Computed values

Compound	Space group	System	Method	Density of electronic states g(E) within roughly 0.4 eV on either side of the Fermi level [states/eV per atom]
monoclinic Au2Sr2Ge3	P21/m	Zn_Ge (9-fold site), 1-in-12 replacement	hybrid DFT (HSE06)	0.271